orthorhombic LiMn₂Zn₂P₃ (Imm2) by r2SCAN+rVV10 -> density 4.17 g/cm³, energy above competing phases 33 meV/atom, cohesive energy 3.32 eV/atom
rhombohedral Ba₃(AsO₄)₂ (R3̄m) by r2SCAN -> formation energy -2.5 eV/atom; vs measured: formation enthalpy -3421.7 kJ/mol (298.15 K)
hexagonal FeCo₂Ir₂ (P6₃/mmc) by r2SCAN -> largest atomic moment 2.96 μB, magnetisation 0.22 T, size of the spin polarisation at Fermi level 26 %, lead of parallel spins over the best other order -67 meV per magnetic atom
orthorhombic Tl₃Mg₂F₇ (Cmmm) by r2SCAN -> volume 15 Å³/atom